DFT results

- SrNi2As2 [I4/mmm, No. 139], neutral antisite nickel on the arsenic sublattice, +3% biaxial strain in the (001) plane of the ordered structure, 25-atom supercell, referenced to the pure elements: MACE-MPA-0 (machine-learned potential) formation energy 1.5 eV
- (11-20)-oriented α-nickel(II) sulfide surface, film 3.4 angstroms in thickness: GGA-PBEsol density of states within about 0.4 eV of the Fermi level 1.025 states/eV per atom
- InGaAs2 [Cm, No. 8]: MACE-MPA-0 (machine-learned potential) volume 27 Å³ per atom
- (010)-oriented PtNiGeSi surface [P2_1/m, No. 11], film 3.6 angstroms in thickness: MACE-MPA-0 (machine-learned potential) surface energy 1.0 J/m²
- indium arsenide (InAs), (110) thin film, roughly 9 Å in thickness, outermost As sites occupied by P: PBE+D3(BJ) ionization energy 5.1 eV
- Al2SSe [P-6m2, No. 187]: LDA volume 22 Å³ per atom
- InGa2Al2As4P [Cm, No. 8]: r²SCAN computed band gap 1.2 eV
- lithium aluminate (LiAlO2) [P4_12_12, No. 92], substitutional tin on the aluminum site, on 1 of 8 sublattice sites: HSE computed widest gap near the Fermi level 3.695 eV, computed gap between filled and empty levels 0.894 eV, net spin moment of the cell 1 μB, largest spin moment on one atom 0.135 μB
- Al2Ga4P3As3 [Cm]: GGA-PBE computed band gap 1.1 eV
- cobalt antimony sulfide (CoSbS) [P2_13, No. 198], substitutional nitrogen on the sulfur site, on 1 of 8 sublattice sites: GGA-PBE (remark: doubtful: it includes the strain energy of another functional's geometry) substitution energy 3.2 eV
- gamma-germanium nitride, substitutional vanadium on the germanium site (4-fold site), on 1 of 12 sublattice sites: LDA net spin moment of the cell 0.911 μB, largest spin moment on one atom 0.767 μB
- CaMgO4 [P2_1/c, No. 14]: MACE-MPA-0+D3(BJ) (machine-learned potential) bulk modulus 115 GPa
- MgCdSTe [P3m1], (11-20) surface, 8.6 Å film: PBEsol+D3(BJ) electron affinity 4.0 eV
- (110)-oriented thortveitite-type magnesium pyroarsenate surface [C2/m, No. 12], film 15.5 angstroms in thickness: GGA-PBE mean distance to the nearest neighbour 1.776 Å, distance between the film's outermost nuclei 14.83 Å, shortest distance between two atoms 1.699 Å
- ditungsten boride (W2B) [I4/mcm, No. 140], substitutional rhenium on the tungsten site, 25% Re-doped, under -2% (001) epitaxial strain: GGA-PBE density of states within about 0.4 eV of the Fermi level 0.564 states/eV per atom
- NaAg3Ge2S6 [P1, No. 1]: r2SCAN0 (remark: doubtful: it includes the strain energy of another functional's geometry) energy of mixing from Ag2GeS3 and Na2GeS3 in the Cmc21 structure 7.094 meV/atom